Calculated properties

Q: What does LDA give for Al3PSb2 (Imm2)?
A: The formation energy is -0.27 eV per atom.

Task: estimate the PBEsol result for Pb2GeSiO8 (Cmm2).
Answer: mass density 7.977 g/cm^3, average nearest-neighbor distance 1.893 Å, lattice parameter a 6.532 Å, cell parameter along the b axis 6.558 Å, cell parameter along the c axis 6.252 Å and mean bond length between the Pb site and its 6 nearest neighbours 2.150 Å

Task: estimate the PBEsol result for GeSb2Te4 (GST124) (I-4m2).
Answer: cell volume per atom 30.7 Å³/atom

Task: estimate the PBE result for Ru3Ni (P-6m2).
Answer: lowest zone-center optical phonon frequency (negative if imaginary) 125.4 cm⁻¹

Q: What does PBE give for famatinite-type Cu3AsSe4 (+1.5% uniaxial strain along [001], other dimensions held)?
A: The mean density of states in a window of roughly ±0.2 eV centred on E_F is 0.370 states/eV per atom.

Task: estimate the rev-vdW-DF2 result for Hf3ZrC4 (Cmmm) (+3% uniaxial strain along [100], other dimensions held).
Answer: mean density of states in a window of roughly ±0.2 eV centred on E_F 0.141 states/eV per atom

Q: What does PBE give for TaNb3N4 (Pm) (remark: doubtful: the cell may not be fully relaxed)?
A: The minimum distance from Ta to its nearest neighbors is 2.096 Å and the first-shell Ta bond distance (max.) is 2.127 Å.

Q: What does LDA give for PtNiGeSi (Pmn21) (+1.5% uniaxial strain along [010])?
A: The cell volume per atom is 13.9 Å³/atom.

Task: estimate the rSCAN result for Nb4Cr4CN3 (Amm2) (+2.25% shear strain between [100] and [010]).
Answer: mean density of states in a window of roughly ±0.4 eV centred on E_F 0.395 states/eV per atom, strain energy E_s 5.034 meV/atom and τ 6.287 GPa

Q: What does LDA give for an ultrathin sheet of MoS2 (molybdenum disulfide) (-1.2% biaxial strain in its plane)?
A: The hole effective mass (harmonic mean over directions) is 0.587 m_e.

Task: estimate the PBEsol result for Cd2AsCl (R3m) (+2.4% biaxial strain in the (0001) plane).
Answer: lattice parameter a 4.522 Å, cell parameter along the c axis 20.01 Å, mass density 4.712 g/cm^3, average nearest-neighbor distance 2.621 Å, minimum distance from Cl to its nearest neighbors 2.808 Å and first-shell Cl bond distance (max.) 2.953 Å

Q: What does PBE give for Ir2PtNiSi4 (Pm)?
A: The minimum distance from Ir to its nearest neighbors is 2.388 Å and the first-shell Ir bond distance (max.) is 2.992 Å.